First-principles data

According to PBEsol on rescaled r2SCAN geometries, the substitutional-interstitial V-C pair (V on the Cu site) in Cu (copper) (space group Fm3̄m) (108-site supercell, pair separation 3.06 Å, 3 common host neighbors, C coordinated by 6 Cu) (remark: not checked against measurements) has an E_bind (> 0 attractive, < 0 repulsive) of 0.042 eV.
At the rev-vdW-DF2 on r2SCAN+rVV10 geometries level, one Hf atom on free-standing monolayer 1H-MoTe2 with one Mo vacancy (remark: the same calculation in r2SCAN+rVV10 missed its lab check) shows an E_sheet + E_free atom − E_sheet+atom at the most stable site of 10.81 eV and a ΔE_min (ref. adatom on pristine sheet) of -8.96 eV.
According to HSE06-D3(BJ) on r2SCAN+rVV10 geometries, a lone C atom on free-standing graphene missing two adjacent carbon atoms (remark: barely checked against measurements; a lower site may be missing) has a BE at the most stable site (vs. gas-phase atom, positive if bound) of 8.12 eV and a relative stability vs an adatom on the pristine sheet at the deepest site (negative = more stable) of -7.15 eV.
At the r2SCAN+rVV10 level, one O atom on free-standing graphene with a divacancy whose 4 rim atoms are replaced by O (remark: barely checked against measurements; a lower site may be missing) shows a BE at the most stable site (vs. gas-phase atom, positive if bound) of 3.46 eV, an adsorption energy referenced to ½ O₂, at the deepest site of -0.66 eV and a relative stability vs an adatom on the pristine sheet at the deepest site (negative = more stable) of -1.67 eV.
According to PBEsol on rescaled r2SCAN geometries, the Si_Ru-C_i pair in Ru (elemental ruthenium) (space group P6₃/mmc) (96-site cell, 2.05 Å separation, no common host neighbours, C with 5 Ru neighbours) (remark: not checked against measurements; the interaction reaches far, so further shells and periodic images may matter) has an E_bind (> 0 attractive, < 0 repulsive) of -0.162 eV.
At the PBEsol on rescaled r2SCAN geometries level, the Mn_Co-H_i pair in Co (cobalt metal) (space group Fm3̄m) (periodic simulation cell of 108 sites) (remark: not checked against measurements) shows a binding energy E_b in the most energetically favorable arrangement identified (positive values indicate attraction) of 0.064 eV.
According to PBEsol on rescaled r2SCAN geometries, the substitutional Mn-Mn pair on Al sites in RuAl (ruthenium monoaluminide) (space group Pm3̄m) (isostructural with CsCl, 108 atomic sites per supercell) (remark: not checked against measurements; the lone Mn would take another site where the host is poor in Ru) has a binding energy E_b in the most energetically favorable arrangement identified (positive values indicate attraction) of 0.006 eV.
According to RPBE on r2SCAN+rVV10 geometries, 1T-ZrS₂ monolayer, free-standing, with one top-side S point vacancy and one Cs atom (remark: the same calculation in r2SCAN+rVV10 missed its lab check; a site away from the opening is lower) has an E_sheet + E_free atom − E_sheet+atom at the most stable site of 2.48 eV and a ΔE_min (ref. adatom on pristine sheet) of 0.18 eV.
At the PBEsol on rescaled r2SCAN geometries level, the defect pair of titanium and off-center fluorine, each replacing one molybdenum atom, in Mo (molybdenum) (space group Im3̄m) (supercell of 108 sites, pair distance 3.79 Å, ideal sites 4.46 Å apart, 2 shared host neighbours, F with 5 neighbouring Mo) (remark: the same calculation in r2SCAN missed its lab check on indium's pairs in Cu and Ag; may include binding to the vacancy beside F) shows an E_bind (> 0 attractive, < 0 repulsive) of -0.011 eV.
At the RPBE on r2SCAN+rVV10 geometries level, one In adatom on freestanding perfect 1H-MoS₂ monolayer with the in-plane lattice expanded by 2% biaxially (remark: the same calculation in r2SCAN+rVV10 missed its lab check) shows an E_sheet + E_free atom − E_sheet+atom at the most stable site of 0.98 eV and an energy of the transition state for crossing the sheet, with the free atom as zero of 4.96 eV.
According to rev-vdW-DF2 on r2SCAN+rVV10 geometries, one Ga atom on free-standing monolayer 1H-MoTe2 with one Mo vacancy (remark: the same calculation in r2SCAN+rVV10 missed its lab check) has an E_sheet + E_free atom − E_sheet+atom at the most stable site of 3.56 eV and a ΔE_min (ref. adatom on pristine sheet) of -2.33 eV.
According to rev-vdW-DF2 on r2SCAN+rVV10 geometries, one Ca adatom on free-standing monolayer 1H-MoS₂ with a pore made by emptying the three S columns around one ring (remark: the same calculation in r2SCAN+rVV10 missed its lab check; a lower state that displaces an atom of the sheet isn't counted) has an E_sheet + E_free atom − E_sheet+atom at the most stable site of 4.51 eV and a ΔE_min (ref. adatom on pristine sheet) of -3.16 eV.
At the r2SCAN+rVV10 level, single Ga atom on Se-deficient freestanding monolayer 1H-WSe₂, two neighbouring Se atoms removed from the top surface (remark: this method missed its lab check) shows an E_sheet + E_free atom − E_sheet+atom at the most stable site of 2.44 eV, an energy of the transition state for crossing the sheet, with the free atom as zero of 1.00 eV, a ΔE at the most stable site vs. bulk Ga of 0.59 eV, a ΔE_TS for passing through the sheet (ref. bulk Ga) of 4.03 eV, a ΔE_min (ref. adatom on pristine sheet) of -1.52 eV and an energy difference between the penetration transition state and an adatom on the pristine sheet, positive if the transition state is higher of 1.92 eV.
According to rev-vdW-DF2 on r2SCAN+rVV10 geometries, one Cs atom on free-standing monolayer 1H-MoS2 with Nb in place of one Mo (remark: the same calculation in r2SCAN+rVV10 missed its lab check) has an E_sheet + E_free atom − E_sheet+atom at the most stable site of 3.71 eV, an energy of the transition state for crossing the sheet, with the free atom as zero of 11.19 eV, a ΔE_min (ref. adatom on pristine sheet) of -1.87 eV and an energy difference between the penetration transition state and an adatom on the pristine sheet, positive if the transition state is higher of 13.04 eV.
At the r2SCAN level, the Si_Cu-C_i pair in CuAl₂ (copper dialuminide) (space group I4/mcm) (theta phase, supercell of 96 atoms when defect-free) (remark: not checked against measurements; the lone Si has another site of nearly the same energy; may not be converged with the k-mesh) shows a binding energy E_b in the most energetically favorable arrangement identified (positive values indicate attraction) of 0.009 eV.
At the rev-vdW-DF2 on r2SCAN+rVV10 geometries level, one sulfur atom on free-standing monolayer hexagonal BN with a four-atom pore made by removing one B and its three neighbours (remark: barely checked against measurements) shows a BE at the most stable site (vs. gas-phase atom, positive if bound) of 5.34 eV and a relative stability vs an adatom on the pristine sheet at the deepest site (negative = more stable) of -4.36 eV.
According to HSE06+rVV10 on r2SCAN+rVV10 geometries, lone Ga atom on a substrate-free pristine 1T-PtSe₂ single layer (remark: the same calculation in r2SCAN+rVV10 missed its lab check; may not be converged; at its deepest site the atom has taken the place of one Pt, which it pushed off) has an E_sheet + E_free atom − E_sheet+atom at the most stable site of 2.68 eV.
According to r2SCAN+rVV10, lone Ta atom on a substrate-free pristine 1T-PtS₂ single layer (remark: this method missed its lab check; may not be converged; at its deepest site the atom has taken the place of one Pt, which it pushed off) has an E_sheet + E_free atom − E_sheet+atom at the most stable site of 7.93 eV and a ΔE at the most stable site vs. bulk Ta of 0.37 eV.
According to HSE06+rVV10 on r2SCAN+rVV10 geometries, 1T-HfSe₂ monolayer, free-standing, with one top-side Se point vacancy and one Cs atom (remark: the same calculation in r2SCAN+rVV10 missed its lab check) has an E_sheet + E_free atom − E_sheet+atom at the most stable site of 2.58 eV and a ΔE_min (ref. adatom on pristine sheet) of 0.22 eV.
At the HSE06+rVV10 on r2SCAN+rVV10 geometries level, one Zn atom on free-standing monolayer 1H-WSe2 with a vacancy of one W and all its six Se neighbours (remark: the same calculation in r2SCAN+rVV10 missed its lab check; the empty opening is metastable) shows an E_sheet + E_free atom − E_sheet+atom at the most stable site of 3.51 eV and a ΔE_min (ref. adatom on pristine sheet) of -3.29 eV.
According to r2SCAN+rVV10, Mn adatom on a free-standing 1H-MoSe₂ monolayer with two neighbouring V_Se2 column vacancies, top and bottom Se missing in each (remark: this method missed its lab check) has an E_sheet + E_free atom − E_sheet+atom at the most stable site of 3.69 eV, a ΔE at the most stable site vs. bulk Mn of -0.24 eV and a ΔE_min (ref. adatom on pristine sheet) of -2.81 eV.